| Compound | Symmetry | Case | Method | Remark | ΔHf [eV per atom] | experimental value |
|---|---|---|---|---|---|---|
| xenotime yttrium phosphate | - | - | SCAN | doubtful: it includes the strain energy of another functional's geometry | -3.40 | - |
| CrCu2O4 | C2/c | - | vdW-DF-cx | doubtful | -1.22 | - |
| ZrCrCN | P4/mmm | - | PBEsol | not the ground state | -0.60 | - |
| ZrSi7C8 | P3m1 | - | WC | doubtful: it includes the strain energy of another functional's geometry | -0.16 | - |
| ordered TiSi0.5Ge0.5 | C2/m | - | AM05 | - | -0.59 | - |
| h-magnesium oxide | - | initialized in the wurtzite phase | LDA | - | -3.05 | MgO (NaCl type, Fm-3m): formation enthalpy = -601.7 kJ/mol (298 K) |
| Pt2Si3 | P-3m1 | - | PBE | - | -0.33 | - |
| NbMnPb | P-62m | - | PBE | doubtful: it includes the strain energy of another functional's geometry | 0.50 | - |
| ScSbO4 | I-4 | - | PBE | doubtful: it includes the strain energy of another functional's geometry | -2.07 | - |
| TiCs2PAs | Immm | - | PBE | - | -0.27 | - |
| NbHfPb2O6 | Pmm2 | - | PBEsol | - | -2.28 | - |
| InGaAl2O6 | R3 | - | PW91 | doubtful: it includes the strain energy of another functional's geometry | -2.34 | - |
| Sr2CaRu3O9 | P4/mmm | - | r²SCAN | - | -2.00 | - |
| SnHf2SiO8 | I-4m2 | - | PBE | - | -2.68 | - |
| ReVSe4 | P-6m2 | - | rev-vdW-DF2 | - | -0.42 | - |
| PdPtSe2S2 | P-1 | - | LDA | doubtful: it includes the strain energy of another functional's geometry | -0.31 | - |
| MoSSe | P-3m1 | - | rSCAN | doubtful: it includes the strain energy of another functional's geometry | -0.85 | - |
| Cu5Al3 | P2/m | - | PBE | - | -0.19 | - |
| Na2Li2TeSe3 | P3m1 | - | MACE-MPA-0+D3(BJ) (machine-learned potential) | - | -0.84 | - |
| AlSiGeNbO8 | I-4m2 | - | revTPSS | doubtful: it includes the strain energy of another functional's geometry | -2.29 | - |
| WNb | Cmmm | - | PBE | - | -0.05 | - |
| Si2CO6 | C2 | - | LDA | - | -2.39 | - |
| Ni2NbSc | Pm | - | PBE | - | -0.30 | - |
| ordered PbS0.5Se0.5 | R-3m | - | PBEsol | - | -0.55 | - |
| Rb2CrO3 | Cmce | - | PBE+U | - | -1.97 | - |
| SnAl2O5 | Pnma | - | PBE | doubtful: it includes the strain energy of another functional's geometry | -2.33 | - |
| Zn3GdAs3 | Pnma | - | PBE+U | - | -0.49 | - |
| HfGeO4 (hafnium germanate) | Cmmm | - | LDA | - | -2.95 | - |
| NaCs2Cl3 | P-3m1 | - | PBE | - | -1.92 | - |
| WHfO5 | Pm | - | PBE | - | -2.60 | - |
| Ge2ZrTiO6 | R3m | - | LAK | doubtful: it includes the strain energy of another functional's geometry | -2.56 | - |
| ZnCd2S3 | P3m1 | - | MACE-MPA-0 (machine-learned potential) | - | -0.68 | - |